Q: What does PW6B95-D3(BJ)//ωB97X-D3(BJ) give for the product complex of the gas-phase ligand exchange TaBr5 + Zn(C2H5)2 → Ta(C2H5)Br4 + Zn(C2H5)Br (singlet) (remark: not checked against measurements)?
A: The enthalpy relative to the separated reactants at 298 K is -123.1 kJ/mol.

Task: estimate the PBE0-D3(BJ)//ωB97X-D3(BJ) result for the gas-phase dissociative electron attachment e⁻ + CH2FCF3 → CF3⁻ + CH2F (parent molecule: 1,1,1,2-tetrafluoroethane) (remark: not checked against measurements).
Answer: thermodynamic energy threshold E_thr at 0 K 2.46 eV

Task: estimate the B2GP-PLYP-D3(BJ)//ωB97X-D3(BJ) result for gaseous Si(O)H2 (name: dihydridooxosilicon) (remark: not checked against measurements).
Answer: vertical electron affinity EA_v 0.23 eV, electron affinity E(optimized neutral) − E(optimized anion) 0.73 eV and vertical electron detachment energy of the anion 1.50 eV

Task: estimate the LAK on r2SCAN geometries result for an O atom (bonded to 4 Zn; to 3 Zn without the defect; 2.49 Å from the defect) at interstitial H (charge -1; as H on metal; nearest metals Zn at 1.8 Å, In at 1.9 Å, Zn at 2.8 Å, Ga at 3.0 Å and Zn at 3.2 Å) in amorphous In-Ga-Zn oxide (In:Ga:Zn = 1:2:1) (remark: such values missed their lab check; a learned potential made the glass; usually not the lowest form at this charge; includes a lasting rearrangement of the glass).
Answer: C_Q (e²qQ/h) of ¹⁷O 1.93 MHz

Q: What does GGA-PBEsol give for indium at a substitutional site in Ni in Fm-3m?
A: The solute local moment is 0.0 μ_B and the change in total magnetic moment due to the defect is -2.5 μ_B.

Task: estimate the r²SCAN result for N on O's site in amorphous InGaZnO4 (charge 0, with N bonded to Ga at 1.85 Å, Zn at 1.96 Å, In at 2.12 Å) (remark: a learned potential made the glass).
Answer: Bader effective charge of that N -1.17 e

Q: What does ωB97M(2)//PBE0-D3(BJ) give for the gas-phase reaction GaMe2(hmds) → GaMe2 + hmds (hmds: bis(trimethylsilyl)amido) (remark: not checked against measurements)?
A: The bond dissociation energy at 298 K (as an enthalpy) is 413.6 kJ/mol.

Q: What does transition-state theory on optB88-vdW//r2SCAN+rVV10 give for diethyl sulfide adsorbed on bare W(110) (1.13 nm² cell) (remark: not checked against measurements)?
A: The Arrhenius parameter Ea of molecular desorption at 250 °C is 2.03 eV, the log10[k_des,mol (s⁻¹)] at 150 °C is -6.8, the log10[k_des,mol (s⁻¹)] at 250 °C is -2.1, the log10[k_des,mol (s⁻¹)] at 350 °C is 1.0 and the log10[k_des,mol (s⁻¹)] at 450 °C is 3.2.

Q: What does rev-vdW-DF2 give for the reaction Ru(chd)(CO)3* + O* → Ru(chd)(CO)2* + CO2* on Ru(0001) precovered with 5.0 O per nm² (1.59 nm² cell, chd: 1,3-cyclohexadiene) (remark: this method missed its lab check on clean surfaces' barriers; the barrier may be too low, as DFT didn't follow the whole path; DFT didn't follow the whole path)?
A: The ΔE‡ from the separately adsorbed reactants is 1.65 eV.

Q: What does r2SCAN+rVV10 give for vacancy-compensated antipolar Pbca-ZrO₂ (6.25 cation% Al, 3.12 cation% Ce, 1.56% of O sites vacant) (zero stress, one Zr₂₉Al₂CeO₆₃ special quasirandom structure (SQS)) (remark: not checked against measurements)?
A: The pseudocubic short-axis length is 5.038 angstrom, the second-longest pseudocubic lattice parameter is 5.085 angstrom and the largest pseudocubic lattice parameter is 5.234 angstrom.

Q: What does r²SCAN give for a gallium-site vacancy paired with a fluorine interstitial defect in hexagonal GaN (Cs geometry, charge q = -2)?
A: The d(F–N) at the defect is 1.460 angstrom and the total spin moment m_spin is 0 μ_B.

Task: estimate the r²SCAN result for Ta₃B₄ in Immm (crystal structure from r²SCAN, cell edges a, b, c in order of increasing length).
Answer: Sharvin conductance per unit area through the (001) plane 0.612 ×10¹⁵ S/m², Sharvin conductance per unit area through the (100) plane 0.804 ×10¹⁵ S/m², Sharvin conductance per unit area through the (010) plane 0.714 ×10¹⁵ S/m², Sharvin conductance per unit area through the (110) plane 0.723 ×10¹⁵ S/m², Sharvin conductance per unit area through the (101) plane 0.797 ×10¹⁵ S/m² and Sharvin conductance per unit area through the (011) plane 0.710 ×10¹⁵ S/m²

Q: What does r2SCAN+rVV10 give for HF adsorbed on fluorinated anatase TiO2(001), with 4.7 terminal F per nm² (non-dissociative adsorption, θ = 0.78 nm⁻²) (remark: the real surface's reconstruction is left out)?
A: The shortest bond from adsorbate F to surface Ti is 2.11 angstrom, the minimum H···F distance of the F–H···F hydrogen bonds donated by the adsorbate is 1.50 angstrom and the largest change in F–H bond distance upon adsorption is 0.071 angstrom.

Task: estimate the PBEsol ΔSCF on r2SCAN geometries result for a fluorine-on-oxygen substitution paired with a germanium-on-zirconium substitution in monoclinic ZrO₂ in P2₁/c (charge -1, on the O site with 3 Zr at 2.05 to 2.16 Å, atom: F with 2 Zr at 2.08 to 2.21 Å, 1 Ge at 2.38 Å and 1 O at 2.47 Å, part of the defect) (remark: such values missed their lab check, which had only other elements).
Answer: F 1s core-level shift with respect to F_O in the +1 charge state -1.11 eV

Q: What does r²SCAN give for an O atom (bonded to 3 In and 1 Zn; 3.74 Å from the defect) at an O vacancy holding two H (charge +2; as one H on metal and a hydroxyl; the missing O was bonded to 2 In and 2 Zn; nearest metals In at 2.0 Å, Zn at 2.1 Å, In at 2.7 Å, Zn at 3.3 Å and Zn at 3.4 Å) in amorphous In-Zn-O with In:Zn = 2:1 (remark: not checked against measurements; a learned potential made the glass; without the cell's charged background, about 0.2 eV higher per unit of positive charge; with the core hole its sign may differ)?
A: The O 1s XPS binding energy shift (initial-state approximation) referenced to the mean of all O sites in the defect-free film is 0.18 eV and the initial-state O 1s core-level shift (CLS) from the same atom's binding energy in the pristine structure is 0.08 eV.

Q: What does optB86b-vdW on r2SCAN geometries give for a ruthenium-on-aluminum substitution in AlTiN₂ in I4₁/amd (atomically ordered alloy) (remark: not checked against measurements)?
A: The Ru impurity formation energy, referenced to bulk Ru and bulk Al is 3.12 eV.

Q: What does r2SCAN + Kubo-Greenwood on PBEsol geometries give for randomly placed Ru vacancies in RuSi in Pm-3m (11.8 per 100 lattice sites, or 24% of the Ru sites, atoms at rest, averaged over directions) (remark: not checked against measurements)?
A: The electrical resistivity in the T → 0 limit is 109 micro-ohm cm and the concentration-normalised residual resistivity of the defects is 9.2 μΩ cm per % of sites.

Task: estimate the HSE result for a nitrogen-site vacancy in β-Si₃N₄ (charge -2, spin 1/2, on the N site with 3 Si at a mean 1.74 Å, about Cs symmetry, nucleus: N with 3 Si at 1.70 to 1.83 Å, 1.83 Å from the atom with the most spin).
Answer: PAW-sphere p spin population of the atom 0.030 electrons

Q: What does r2SCAN+rVV10 give for the band of the skeletal bend at Mo bonded to three N and O (mixed with the skeletal bend at C bonded to three C and N; the lower in wavenumber of 2 such; 2 modes per cell) at the reacting site after the step O-H* + Mo(NtBu)2(NMe2)2 → O-Mo(NtBu)2(NMe2)* + HNMe2 on α-cristobalite SiO2(101) with 4.9 single silanols per nm² (1.6 nm² cell) (remark: not checked against measurements; the product may have lower forms; less sure, as it couples to atoms that were held)?
A: The per-cell infrared absorption intensity for light polarized normal to the surface is 13 km/mol.

Q: What does r2SCAN-D4//ωB97X-D3(BJ) give for the gas-phase dissociation GaH3(py) → GaH2(py) + H (py: pyridine) (remark: not checked against measurements)?
A: The bond strength (BDE, 0 K) is 3.21 eV.

Q: What does PBE0-D4//rev-vdW-DF2 give for the solid-to-gas transition of Mo₂Cl₁₀ (C2/m molecular crystal with 3 formula units in the primitive unit cell) (remark: the same calculation in rev-vdW-DF2 missed its lab check on differences between like compounds; the crystal's electronic state is unsure)?
A: The electronic sublimation energy (no vibrational corrections) is 118.6 kJ/mol, the subl. enthalpy (298 K) is 113.8 kJ/mol and the dispersion component (D4) of the static energy of sublimation is 147.8 kJ/mol.

Q: What does PBEsol ΔSCF on HSE06 geometries give for a Zr atom (bonded to 6 O at 2.00 to 2.23 Å; 1.2 Å into the orthorhombic Hf0.5Zr0.5O2 from the interface) in a stack of Hf₀.₅Zr₀.₅O₂ (orthorhombic, (100) orientation) on SiO₂ (amorphous) (remark: atoms' shifts narrowly missed their lab check; one small model of the interface; the alloy is an ordered stand-in)?
A: The Zr 3d core-level shift relative to the mean binding energy inside orthorhombic Hf₀.₅Zr₀.₅O₂ is -0.21 eV, the initial-state part of the Zr 3d shift (relative to the mean line inside the orthorhombic Hf0.5Zr0.5O2) is -0.44 eV and the final-state (screening) part of the Zr 3d shift (relative to the mean line inside the orthorhombic Hf0.5Zr0.5O2) is 0.23 eV.

Q: What does RPBE on rescaled r2SCAN geometries give for H trapped at a vacancy of N in ZrN in Fm-3m (H next to 6 Zr) (remark: not checked against measurements)?
A: The binding energy of interstitial hydrogen to the vacancy excluding ZPE (positive for attraction) is 1.82 eV and the zero-point-corrected vacancy binding energy E_bind of interstitial H (ZPE from r2SCAN, positive when binding is favorable) is 1.93 eV.

Q: What does HSE06 on r2SCAN geometries give for an In atom (with a share of the trapped electrons; neighbours O at 2.05, 2.24, 2.27 and 2.31 Å; nearest metal In at 3.12 Å; 1.84 Å from the defect) at an O vacancy (charge 0; the missing O was bonded to 3 In and 1 Zn; nearest metals In at 1.8 Å, Zn at 2.4 Å, In at 2.6 Å, In at 2.7 Å and In at 3.0 Å) in amorphous In-Zn-O with In:Zn = 5:1 (remark: such values missed their lab check, which had only other elements; a learned potential made the glass; it may ionize in a larger cell)?
A: The C_Q (e²qQ/h) of ¹¹⁵In is -205 MHz and the electric-field-gradient (EFG) asymmetry η is 0.70.